Calculated properties

r2SCAN gives Na6S2Se in I4/mmm an E_form of -1.27 eV per atom.
HSE06 gives SnGe7Si4 in P1 a calculated lowest direct bandgap of 0.922 eV.
r2SCAN predicts that MgNiO2 in I4_1/amd ((001) in-plane biaxial strain of +2%) (remark: not the ground state) has a lowest optical-branch frequency at the BZ center (negative for an imaginary mode) of 190.1 cm⁻¹.
PBEsol gives TiAg in P-6m2 (3:3 superlattice) a room-temperature resistivity of 52.6 μΩ·cm.